Computed values

PBEsol run on Pb6SiO8 [F-43m, No. 216] (remark: without LO-TO splitting) finished: highest zone-center phonon = 813 cm⁻¹
vdW-DF3-opt2 run on Nb2Mo2CN3 [P2/m] finished: volume = 10.3 Å³ per atom
HSE06 run on ordered Ga0.75Al0.25P0.25As0.75 [Pmm2, No. 25], +3% biaxial strain in (001), no Poisson relaxation finished: calculated smallest direct gap = 1.392 eV
vdW-DF-cx run on HfTiMnAu [P4mm] finished: formation energy = -0.40 eV per atom
MS-B86bl run on CAsO3 [R-3m, No. 166] (remark: doubtful) finished: hole mass (harmonic mean over directions) = 0.727 m_e
PBEsol run on Zr2PdAl3 [R-3m, No. 166] finished: density of states within about 0.2 eV of the Fermi level = 0.996 states/eV per atom, shear modulus (Hill average) = 77.38 GPa, Young's modulus (Hill average) = 194.8 GPa, elastic constant C11 = 242.6 GPa, elastic constant C12 = 68.74 GPa, elastic constant C13 = 85.89 GPa
r2SCAN+SOC run on AlSe [Fm-3m] (remark: doubtful: it includes the strain energy of another functional's geometry) finished: formation energy = -0.43 eV per atom
r2SCAN run on V5Ni [Cmmm, No. 65], at 6 GPa finished: longest distance from Ni to its first shell of neighbours = 2.970 Å, change in volume = -2.752 %